[HSE06] triclinic Rb2Sb2SSe3 (P1), iodine replacing selenium (I_Se) (site 1 of 3), 1/12 substitution: energy of substitution = 0.3 eV
[HSE06] InGa3Al2N6 (Pmm2), C substituting for N (site 2 of 4), 1 in 12 (remark: doubtful: it includes the strain energy of another functional's geometry): energy of substitution = 4.3 eV
[HSE06] BaHfAs2O8 (P-3), Sb substituting for As, 1 in 6 (remark: doubtful: it includes the strain energy of another functional's geometry): energy of substitution = 1.3 eV
[PBEsol] monoclinic K2SrThSe4 (P2/m), cerium replacing thorium (Ce_Th), 1/4 substitution: energy of substitution = 0.6 eV
[BEEF-vdW] monoclinic Hf6PdCu (C2/m), cadmium replacing copper (Cd_Cu), 1/4 substitution (remark: doubtful: it includes the strain energy of another functional's geometry): energy of substitution = 0.6 eV
[r²SCAN] tetragonal VPt14Zn (P4/mmm), nickel replacing platinum (Ni_Pt) (site 1 of 5), 1/28 substitution: energy of substitution = -0.4 eV
[HSE06] Cs3IrO4 (I4/mmm), Pt substituting for Ir, 1 in 4 (remark: doubtful: it includes the strain energy of another functional's geometry): energy of substitution = 1.4 eV
[r²SCAN+D3(BJ)-ATM+SOC] Ag3NO3Se (R3c), Pt substituting for Ag, 1 in 12 (remark: doubtful: it includes the strain energy of another functional's geometry): energy of substitution = 1.5 eV